Simulation summary

r2SCAN+rVV10//rev-vdW-DF2 gives the step in which adsorbed H<sub>2</sub>O and adsorbed I react to give adsorbed HI and adsorbed OH on Mo(321) (remark: the same calculation in rev-vdW-DF2 missed its lab check) a ΔE‡ from the separately adsorbed reactants of 0.99 eV.